β-Si3N4(0001) with 6.0 OH and 6.0 NH per nm², reaction O-H* + MoCp2H2 → O-MoH(C5H5)2* + H2 (MoCp2H2 = bis(cyclopentadienyl)dihydridomolybdenum), 1.50 nm² cell, gas at 10 Pa
functional: transition-state theory on HSE06-D3(BJ)//r2SCAN+rVV10
remark: r2SCAN+rVV10 missed its lab check on sticking probabilities; the slab has a lower form; with estimated vibrations
Arrhenius activation energy of the reaction from the adsorbed state at 250 °C: 1.75 eV
log10 k_fwd (k_fwd in s⁻¹, adsorbed reactant) at 250 °C: -3.6
log10(k_rev/s⁻¹) at 250 °C: -0.9
lg of the reactive collision probability at the surface at 250 °C: -13.1

Ti substituting for Si at the metastable form of the coincidence interface of C54 TiSi2(001) with N-terminated wurtzite AlN(000-1), one antisite atom per 0.79 nm², matched at 4:9 surface cells, rotated by 0.1°, AlN strained by 2.5% and 1.9%, with a the shortest axis and c the longest
functional: DFT-PBEsol
remark: the same calculation in r2SCAN missed its lab check; an idealized interface, with no sites tried inside the AlN; the clean interface may be only metastable; the fracture surfaces are metastable; the conductor would break within itself first
Rice–Wang strengthening energy per antisite atom on the TiSi2 fracture surface (positive if strengthening, negative if embrittling): 0.49 eV

zircon-type hafnium(IV) silicate, O monovacancy (V_O), net spin 0 μB at charge 0 and 1 μB at charge -1
functional: DFT-HSE06
remark: one charge is never the lowest (negative U); the carrier changes its orbital on the way; from an extrapolated curve; such barriers missed their lab check, and real ones can be far lower
classical thermal barrier for electron capture from the 1D configuration-coordinate model, starting charge state 0: 0.06 eV

aluminium antimonide, substitutional Cr on the Al site (Cr_Al)
functional: DD-RSH-CAM
remark: may be too deep; this method missed its lab check on levels
ZPL position for electron capture by a center of charge 0: 1.37 eV
Franck-Condon shift dFC for capture of an electron by a center of charge 0: 0.15 eV
mean phonon energy ħω for electron capture at q = 0: 28 meV
S (Huang–Rhys, lower bound) for e⁻ capture at q = 0: 5.6
classical electron capture barrier ΔEb (initial charge 0): 2.40 eV
PL peak position for radiative electron capture by the 0 charge state: 1.22 eV

bare α-Al2O3(0001), surface Al atom (bonded to 3 O, and to C of the adsorbate; 0.3 Å above the adsorbate-free surface's top heavy atom) beside intact adsorbed Pt(MeCp)Me3, coverage 0.73 per nm²
functional: r2SCAN+rVV10
shortest Al-O bond distance: 1.71 Å
largest bonded Al–O distance: 1.72 Å
Al–C bond length to the adsorbate: 2.20 Å

elemental silicon, Ga–Fe complex (Ga_Si–Fe_i), charge +1, spin 2, about Cs symmetry, nucleus: Si with 3 Si at 2.35 to 2.40 Å, 1 Ga at 2.49 Å and 1 Fe at 2.62 Å, 2.62 Å from the atom with the most spin, mean of 2 alike
functional: DFT-HSE06
remark: the isotropic part lacks core polarization
A_iso(²⁹Si): -9.58 MHz
silicon-29 dipolar hyperfine coupling constant (A∥ − A_iso)/2: -3.04 MHz

amorphous In-Zn mixed oxide with a molar In-to-Zn ratio of 1:1, In atom (bonded to 6 O at 2.11 to 2.36 Å), defect-free, quenched sample 3
functional: r2SCAN with semicore states
remark: such values missed their lab check, which had only other elements; a learned potential made the glass
¹¹⁵In NMR quadrupolar coupling parameter C_Q: 229 MHz

O on N's site beside a vacancy of N in free-standing monolayer h-BN
functional: DFT-HSE06
remark: the conduction band edge is a weakly bound state; such values missed their lab check
Ec − ε(+/0): 4.58 eV
Ec − ε(0/-): 1.22 eV

gallium mononitride, substitutional Ru on the Ga site (Ru_Ga), net spin 1 μB at charge 0 and 2 μB at charge -1, in a metastable form at charge -1
functional: DFT-HSE06
remark: such energies were too low in their lab check
Franck-Condon photoionization energy for electron release from charge -1: 0.82 eV
vertical emission energy for radiative hole capture at charge state -1: 2.39 eV

gas-phase silylation Ti(N(CH3)2)3Cp + SiH4 → Ti(N(CH3)2)2(SiH3)Cp + HN(CH3)2
functional: transition-state theory with Eckart tunneling on PBE0-D3(BJ)//ωB97X-D3(BJ)
remark: not checked against measurements
log10(k∞/cm³ molecule⁻¹ s⁻¹) at 100 °C: -29.0
log10(k∞/cm³ molecule⁻¹ s⁻¹) at 200 °C: -25.7
log10(k∞/cm³ molecule⁻¹ s⁻¹) at 300 °C: -23.5
log10(k∞/cm³ molecule⁻¹ s⁻¹) at 400 °C: -22.0

bond scission of adsorbed CH3CH2C that gives CH3CHC* and H* on molybdenum (321)
functional: optB88-vdW//rev-vdW-DF2
remark: not checked against measurements
reaction energy at infinite separation of the adsorbed species: -0.47 eV

low-cristobalite SiO2 (101) facet terminated by single silanols at 4.9/nm², C atom (in a molecule with no bond to the surface; bonded to H, 2 C and Hf; one of 8 alike) of intact adsorbed Hf(MeCp)2Me(OMe), coverage 0.61 per nm²
functional: r2SCAN ΔSCF on r2SCAN+rVV10 geometries
remark: not checked against measurements
core-level C 1s binding-energy shift (relative to C bonded to H, 2 C and Hf in gaseous Hf(MeCp)2Me(OMe), 1.41, 1.42 and 2.50 Å from its heavy neighbours): 0.13 eV
initial-state part of the C 1s shift (relative to C bonded to H, 2 C and Hf in gaseous Hf(MeCp)2Me(OMe), 1.41, 1.42 and 2.50 Å from its heavy neighbours): 0.62 eV
final-state (screening) part of the C 1s shift (relative to C bonded to H, 2 C and Hf in gaseous Hf(MeCp)2Me(OMe), 1.41, 1.42 and 2.50 Å from its heavy neighbours): -0.49 eV